The (Vac<sub>Ge</sub> + Vac<sub>Ge</sub>) complex in Ge-I (at the measured lattice, charge -2, spin 1, about C2h symmetry, nucleus: Ge with 4 Ge at 2.45 to 2.52 Å, 2.52 Å from the atom with the most spin, mean of 4 alike) was studied in DD-PBE0 on HSE06 geometries (remark: the ground state is unsure; probably depends on the cell's size), where its local spin population from Voronoi analysis equals 0.039 electrons.
Within HISS, a self-trapped-hole peroxide center with net charge +2 in amorphous In-Zn mixed oxide ([In]:[Zn] = 1:2) (on atoms within a few Å of an O site at the top of the valence band, originally bonded to Zn at 1.99 Å, In at 2.12 Å, In at 2.41 Å, Zn at 2.49 Å, Fermi level at the conduction band minimum, against the perfect film) (remark: a learned potential made the glass; not checked against measurements, and a related check on crystals missed; one site in one model) is found to have a formation energy of the defect in the +2 charge state of 3.57 eV.